InRbS2 in I4/mcm; r2SCAN; lowest optical-branch frequency at the BZ center (negative for an imaginary mode) 62.28 cm⁻¹; one-third of the trace of the high-frequency dielectric tensor 4.355; n∞ (orientational average) 2.087; signed birefringence (nε − nω) 0.281
Sr2BiNbO6 in I4/m, at 5 GPa; LDA; CBM effective mass 0.55 mₑ
gamma-CuTi in P4/nmm; EAM (force field); lowest optical-branch frequency at the BZ center (negative for an imaginary mode) 166.9 cm⁻¹
ordered Na0.5Li0.5GaSe2 in C222_1; r2SCAN; mh* (harmonic average over directions) 0.653 mₑ
BiInCu6 in Pmm2, biaxial ε∥ = +3%, (001) plane; PET-MAD-S 1.6 (machine-learned potential); V/N 15.1 Å³ per atom
Sn2CGe in Pmm2, P = 1.5 GPa; r2SCAN; theoretical electronic band gap 0.00 eV
AlHf6C7 in R-3m; r2SCAN (remark: doubtful); D(E) averaged from about 0.4 eV below to about 0.4 eV above EF 0.263 states/eV per atom
TaScSb2Cl2 in P2/m, lattice fixed to that of ScTaBi2Cl2; PBE+D3(BJ); D(E) averaged from about 0.2 eV below to about 0.2 eV above EF 0.413 states/eV per atom
SnSi5Ge6 in C2; GFN1-xTB (tight binding); theoretical electronic band gap 0.37 eV
ordered Si0.625Ge0.375 in P-43m; GFN1-xTB (tight binding); lowest optical-branch frequency at the BZ center (negative for an imaginary mode) 79.13 cm⁻¹
ordered Ta0.5Nb0.5As0.5P0.5 in Pc, biaxial ε∥ = +0.8%, (010) plane; MACE-MPA-0 (machine-learned potential); V/N 16.7 Å³ per atom
GaIn5N6 in P31m, +2% [1-100] uniaxial strain; LDA; V/N 14.5 Å³ per atom
WTa3C4 in P-1, ordered C2/m structure with 42% unlike-atom pairs; r2SCAN+rVV10; D(E) averaged from about 0.4 eV below to about 0.4 eV above EF 0.309 states/eV per atom
Mn2CaSb2 in P-3m1, biaxial ε∥ = -0.8%, (0001) plane; r2SCAN; theoretical minimum direct band gap 1.117 eV
ordered In0.5Ga0.5As0.75P0.25 in P3m1; PET-OMat-S (machine-learned potential); V/N 25.9 Å³ per atom
AlCuCoTi in P4mm; PBEsol; lowest optical-branch frequency at the BZ center (negative for an imaginary mode) 148.7 cm⁻¹